Formula & Symmetry & Case & Theory & Remark & Result & experiment \\
\hline
niobium diselenide (NbSe$_{2}$) & - & freestanding sheet, +1% uniaxial strain along a shortest lattice vector & SCAN & - & density of states N(E) averaged over approximately E$_{F}$ ± 0.2 eV 0.891 states/eV per atom & - \\
Ta$_{3}$Zn$_{2}$NaO$_{10}$ & P4/mmm & - & SevenNet-l3i5+D3(BJ) (machine-learned potential) & - & average volume per atom 14.1 Å3/atom & - \\
ordered Mg$_{0.2}$Zn$_{0.8}$O & R3m & - & r2SCAN & doubtful: it includes the strain energy of another functional's geometry & ΔH$_{f}$ -1.90 eV/atom & - \\
ordered Hf$_{0.5}$Zr$_{0.5}$O$_{2}$ & Cmmm & +1% biaxial strain in the (001) plane & PBE & - & lattice parameter along the a axis 6.965 Å; b 6.980 Å; unit cell dimension c 3.225 Å; calculated density 7.067 g/cm³; average nearest-neighbor distance 2.108 Å; minimum first-shell coordination distance d$_{min}$ of Hf 2.101 Å & - \\
ordered ZnSe$_{0.5}$S$_{0.5}$ & P3m1 & - & GLLB-SC & - & conduction-band effective mass 0.16 mₑ & - \\
GeBiSbS4 & R3m & - & LDA & - & average volume per atom 22.1 Å3/atom & - \\
CdGeP2 & P-4m2 & at 2 GPa & MS2 & - & calculated bandgap 0.21 eV & CdGeP2 (chalcopyrite, I-42d): band gap = 1.72 eV (300 K, direct, undoped) \\
VHfO$_{4}$ & P$\bar{4}$m2 & - & SevenNet-l3i5 (machine-learned potential) & - & lowest q = 0 optical phonon frequency ν$_{opt}$ (minus sign if imaginary) -61.87 cm⁻¹ & - \\
PtZrS$_{4}$ & P2/m & -0.75% biaxial strain in the (100) plane & r²SCAN+D3(BJ) & - & m$_{h}$* (harmonic average over directions) 0.640 mₑ; strain energy E$_{s}$ 1.166 meV per atom; mean in-plane stress σ$_{∥}$ (positive = tensile) -1.158 GPa & - \\
RuCo2Si6 & P-3m1 & - & SevenNet-l3i5 (machine-learned potential) & - & elastic constant C$_{44}$ 51.22 GPa; Poisson's ratio from the Hill-averaged bulk and shear moduli 0.435; longitudinal sound speed in the polycrystalline material 6.069 km/s; isotropic aggregate V$_{S}$ 2.062 km/s; θ$_{D}$ from elastic constants 293.6 K & - \\
HgNdMgNa & F$\bar{4}$3m & - & PET-OMat-S (machine-learned potential) & not the ground state & ΔH$_{f}$ -0.15 eV/atom & - \\
ZrPbY$_{2}$O$_{6}$ & R32 & - & PBE & - & conduction-band effective mass 0.95 mₑ & - \\